Simulation summary

Crystal & Case & Functional & Substitution energy E$_{sub}$ [eV] \\
\hline
stannite Cu$_{2}$ZnSnSe$_{4}$ & point defect B$_{\mathrm{Sn}}$, 1 out of 4 & PBEsol & 1.2 \\